Simulation summary

| crystal | system | theory | Al Bader charge (one atom, 3.2 Å from the defect center) [e] | Al Bader charge (one atom, 3.4 Å from the defect center) [e] | O Bader charge (one atom, 3.4 Å from the defect center) [e] | O Bader charge (one atom, 5.1 Å from the defect center) [e] | Al Bader charge (one atom, 5.2 Å from the defect center) [e] | O Bader charge (one atom, 5.2 Å from the defect center) [e] |
|---|---|---|---|---|---|---|---|---|
| α-Al2O3 | interstitial O next to H in an interstitial position, in the q = -1 charge state | r2SCAN | 2.51 | 2.50 | -1.66 | -1.66 | 2.50 | -1.67 |